[r2SCAN+rVV10] isolated slab with 8 metal-atom layers built from bulk P21/c HfO2 in the (011) orientation, 1×2 cell, bare (remark: not checked against measurements): tensile (+) or compressive (−) surface stress along the cell's 5.09 Å axis = -1.66 N/m, in-plane surface stress normal to the 5.09 Å lattice vector (positive = tensile) = 2.10 N/m, magnitude of the surface stress fxy (x along the 5.09 Å cell edge) = 0.31 N/m